compound & symmetry & theory & result \\
\hline
AgScTe2 & P-3m1 & r2SCAN+rVV10 and r2SCAN & electron Frohlich coupling 0.586; electron polaron binding 13 meV; electron polaron mass 0.55 m_e; hole Frohlich coupling 0.397; hole polaron binding 8.8 meV; hole polaron mass 0.27 m_e \\
AlGeS & R-3m & HSE06 with spin–orbit coupling & undoped carriers of each sign (600 K) 4e+16 per cm³; undoped carriers of each sign (900 K) 8.9e+17 per cm³ \\